First-principles data

At the BEEF-vdW level, Co<sub>3</sub>PtPd<sub>3</sub>Al (space group C2/c) shows an electronic density of states near the Fermi level (within about 0.4 eV) of 1.072 states/eV per atom, a spin polarization near E<sub>F</sub> of -67.50 % and a highest spin moment of any atom of 1.724 μ_B.
At the HSE06 level, Pd<sub>2</sub>PtGa<sub>2</sub> (space group C2) shows a mean atomic volume of 15.5 Å³/atom.